Within r2SCAN ΔSCF on r2SCAN+rVV10 geometries, a surface Zn atom (bonded to 3 O, and to Cl of the adsorbate; 0.1 Å below the adsorbate-free surface's top heavy atom; one of 2 alike) beside intact adsorbed HfCl4 on bare wurtzite ZnO(10-10) (coverage 0.75 per nm²) (remark: its lab check passed, but had no case like this; its calibration, in a metal, may not carry over) is found to have a Zn 2p3/2 binding energy (referenced to the vacuum level of the adsorbate-free surface, calibrated to one measured line) of 1027.11 eV.